ordered BaAg2Sn1.5Ge0.5 in #38 | optB88-vdW (remark: doubtful: it includes the strain energy of another functional's geometry) | energy of mixing from BaAg2Sn2 and BaAg2Ge2 in the I4/mmm structure: -2.655 meV/atom